Calculated properties

* tetragonal Sn3Ag4MgBa2 [P-4m2]: r2SCAN interband ε2 (3 eV) 9.0, interband ε2 (5 eV) 5.6
* tetragonal MnCrTa4 [P4/mmm]: r2SCAN interband ε2 (0.5 eV) 44, interband ε2 (0.75 eV) 28, interband ε2 (1 eV) 27, interband ε2 (1.25 eV) 27, interband ε2 (1.5 eV) 28, interband ε2 (2 eV) 31
* orthorhombic GaSc2Sb [Cmcm]: r2SCAN interband ε2 (0.5 eV) 17, interband ε2 (0.75 eV) 22, interband ε2 (1 eV) 21, interband ε2 (1.25 eV) 18, interband ε2 (1.5 eV) 18, interband ε2 (2 eV) 19
* rhombohedral Pd2BaGe [R-3m]: r2SCAN interband ε2 (3 eV) 4.8, interband ε2 (5 eV) 5.2
* tetragonal Pt3ZrLa2Si4 [P-4m2]: r2SCAN interband ε2 (3 eV) 11, interband ε2 (5 eV) 8.6
* cubic Mg2Na2F7 [Fd-3m]: r2SCAN interband ε2 (0.5 eV) 7.3, interband ε2 (0.75 eV) 1.6, interband ε2 (1 eV) 0.62, interband ε2 (1.25 eV) 0.56, interband ε2 (1.5 eV) 0.27, interband ε2 (2 eV) 0.15
* tetragonal Au3PtBa2Sb4 [P-4m2]: r2SCAN+rVV10 interband ε2 (3 eV) 11, interband ε2 (5 eV) 8.0
* rhombohedral Ga2ZnCu4Ca [R-3m]: r2SCAN interband ε2 (3 eV) 7.7, interband ε2 (5 eV) 4.5
* cubic InCu4Dy [F-43m]: r2SCAN interband ε2 (0.5 eV) 0.05, interband ε2 (0.75 eV) 4.5, interband ε2 (1 eV) 35, interband ε2 (1.25 eV) 54, interband ε2 (1.5 eV) 91, interband ε2 (2 eV) 36
* Rb2Hg7 [P-3m1]: r2SCAN interband ε2 (0.5 eV) 59, interband ε2 (0.75 eV) 17, interband ε2 (1 eV) 13, interband ε2 (1.25 eV) 17, interband ε2 (1.5 eV) 8.4, interband ε2 (2 eV) 6.4
* tetragonal Zn3Sc2Y [P4/mmm]: r2SCAN interband ε2 (3 eV) 13, interband ε2 (5 eV) 5.9
* tetragonal Zn3NiSc4 [P4/mmm]: r2SCAN interband ε2 (3 eV) 12, interband ε2 (5 eV) 8.6
* ScHfZrRh [P4mm]: r2SCAN interband ε2 (3 eV) 12, interband ε2 (5 eV) 9.3
* monoclinic Ga2Pd4Y3 [C2/m]: r2SCAN interband ε2 (0.5 eV) 84, interband ε2 (0.75 eV) 61, interband ε2 (1 eV) 40, interband ε2 (1.25 eV) 28, interband ε2 (1.5 eV) 22, interband ε2 (2 eV) 12
* monoclinic La6P5S [C2/m]: r2SCAN+rVV10 interband ε2 (3 eV) 6.2, interband ε2 (5 eV) 7.2
* monoclinic Sn4Mg2Ca3 [C2/m]: r2SCAN interband ε2 (0.5 eV) 3.8, interband ε2 (0.75 eV) 7.2, interband ε2 (1 eV) 10, interband ε2 (1.25 eV) 12, interband ε2 (1.5 eV) 15, interband ε2 (2 eV) 24